* UTm2Ca3N6 [No. 12]: DFT-r2SCAN V_zz(U) 19.7 ×10²¹ V/m², U-site field-gradient asymmetry parameter 0.04
* Gd2Ni3Si5 [Ibam]: DFT-r2SCAN n(Si 3p) per atom summed over filled states 2.9, silicon 3p band centre (filled states only, Fermi level at zero) -4.18 eV
* K2CoSe2O6 [No. 12]: r2SCAN+U 46 component of the elastic stiffness tensor in Voigt notation 0.3 GPa
* Al2MnPo4 [No. 121]: r2SCAN+rVV10 absolute local spin moment on Mn including SOC 4.41 Bohr magnetons
* SnMgAgSe4 [No. 74]: r2SCAN+rVV10 (remark: metallic, and in good metals electrons carry most of the heat) B/G 2.94, longitudinal elastic wave velocity (v_l) 3.45 km/s, shear wave velocity 1.67 km/s, average acoustic velocity 1.87 km/s, Debye temperature (Θ_D) 194 K, minimum phonon thermal conductivity 0.46 W m-1 K-1
* Ag3ClF4 [No. 9]: DFT-r2SCAN average Bader volume of Ag 17.5 Å^3, average Bader volume of Cl 25.7 Å^3, average Bader volume of F 14.2 Å^3
* Cr2Tl2TeS6 [No. 12]: DFT-r2SCAN N_v at 300 K 2.6e+19 per cm³, ΔE to next VB (same spin) 1.08 eV, absolute energy difference between the majority- and minority-spin VBMs 0.70 eV
* Rb6PbBr8 [R-3]: r2SCAN+rVV10 E above hull 22 meV atom⁻¹, crystal binding energy relative to isolated atoms 3.12 eV per atom, ρ_calc 3.94 g cm⁻³, formation energy with SOC -1.770 eV per atom
* Au2AgPd6 [No. 12]: DFT-r2SCAN mean atoms-in-molecules (AIM) charge on Pd 0.02 e, mean atoms-in-molecules (AIM) charge on Ag 0.23 e, mean atoms-in-molecules (AIM) charge on Au -0.17 e
* BiAuCu4 [No. 216]: DFT-r2SCAN ε_2 at 0.5 eV excluding the intraband (Drude) term 77, ε_2 at 0.75 eV excluding the intraband (Drude) term 101, ε_2 at 1 eV excluding the intraband (Drude) term 88, ε_2 at 1.25 eV excluding the intraband (Drude) term 32, ε_2 at 1.5 eV excluding the intraband (Drude) term 17, ε_2 at 2 eV excluding the intraband (Drude) term 17
* CaTi2O9P2 [No. 62]: r2SCAN+U average Bader volume of Ca 12.6 Å^3, average Bader volume of Ti 8.5 Å^3, average Bader volume of P 2.7 Å^3, average Bader volume of O 15.3 Å^3
* MoNbZr [No. 107]: DFT-r2SCAN E_f -0.02 eV per atom